Simulation summary

NbCo4Cu in F-43m, neutral Cu vacancy, 24-atom cell by PBEsol+DMFT → largest lasting magnetic moment of any d shell in the paramagnetic regime 0.455 Bohr magnetons, largest instantaneous d-shell magnetic moment 1.762 Bohr magnetons